{"compound": "MoVS₄", "space_group": "P-6m2", "system": "point defect Vac_S⁰ (next to 3 V), supercell size: 24 atoms", "method": "PBE+D3(BJ)", "D(E) averaged from about 0.4 eV below to about 0.4 eV above E_F [states/eV per atom]": 0.239}
{"compound": "NbSSe", "system": "sheet", "method": "GGA-PBE", "remark": "doubtful: the average over energy may be far from the value at the Fermi level itself, and can even change the other way", "D(E) averaged from about 0.4 eV below to about 0.4 eV above E_F [states/eV per atom]": 0.691}